Computed values

r2SCAN+rVV10 predicts that InAlTe2 [I4/mcm] has a density of 5.44 g/cm³, an energy above competing phases of -10 meV/atom and a cohesive energy of 3.30 eV/atom.
r2SCAN+U gives Ti2VP3O14 [R-3] a shear modulus of 54 GPa and a Young's modulus of 135 GPa.
DFT (r2SCAN) predicts that TlAu₆Cu₁₈Te [Pmmm] has a magnetic moment of 0.00 μB per atom.
r2SCAN+rVV10 gives CaCsAs [P4/nmm] a bulk modulus of 24 GPa.
DFT (r2SCAN) gives CaLaCo2N2 [P-4m2] a formation energy of -0.76 eV per atom.
r2SCAN+rVV10 predicts that Ga₂Ac₄PN₅ [C2/c] has a shear modulus of 43 GPa and a Young's modulus of 113 GPa.
derived from HSE06, and from the study of doping limits (r2SCAN, against HSE06's band edges) predicts that Ga₂Ti₆O [Fm3̄m] has a span between the two doping limits of 0.96 eV.
DFT (r2SCAN) predicts that Ni7B3 [P63mc] (slab: large) has an adsorption energy of N less that of O by r2SCAN of 0.06 eV.